Calculations on Pd2PtGa2 in C2 with r²SCAN yield a D(E) averaged from about 0.2 eV below to about 0.2 eV above E_F of 0.189 states/eV per atom. Calculations on Co3Cr2 in I4/mmm, no. 139 (at 20 GPa) with GGA-PBEsol yield a D(E) averaged from about 0.2 eV below to about 0.2 eV above E_F of 1.081 states/eV per atom and a maximum local spin moment of 0.091 Bohr magnetons. With GGA-PBEsol, we obtain for Nb3ScC2P2 in P3m1, no. 156 a D(E) averaged from about 0.2 eV below to about 0.2 eV above E_F of 0.232 states/eV per atom. With r2SCAN+rVV10, we obtain for CoPd7 in Fm-3m (on the lattice of CoFe7) a D(E) averaged from about 0.2 eV below to about 0.2 eV above E_F of 0.917 states/eV per atom, a degree of spin polarisation around E_F of -40.00 % and a maximum local spin moment of 2.187 Bohr magnetons. With DFT-LDA, we obtain for Zr4HfN4 in I4/m, no. 87 a D(E) averaged from about 0.2 eV below to about 0.2 eV above E_F of 0.441 states/eV per atom. Calculations on Cd4Pt in Ccce, no. 68 (same cell size and shape as PtSn4) with HSE yield a D(E) averaged from about 0.2 eV below to about 0.2 eV above E_F of 0.320 states/eV per atom. With GGA-PBEsol, we obtain for NiCoGe2Si2 in R3m, no. 160 (at 7.5 GPa) a D(E) averaged from about 0.2 eV below to about 0.2 eV above E_F of 0.192 states/eV per atom. Calculations on AlInB2P4 in P3m1, no. 156 with GGA-PBEsol yield a D(E) averaged from about 0.2 eV below to about 0.2 eV above E_F of 0.145 states/eV per atom.